AlN, P dopant on an Al site, charge state -2, Cs symmetry / RPBE at r2SCAN's lattice / mean P–N distance (defect P to 2 N neighbours): 1.852 angstrom